Formula; Space group; Functional; Remark; Enthalpy of mixing ΔH_mix from the P21/m end members BaCuCrTe3 and BaCuCrS3 [meV per atom]
BaCuCrTeS2; P21/m; HSE06; doubtful: it includes the strain energy of another functional's geometry; 40.36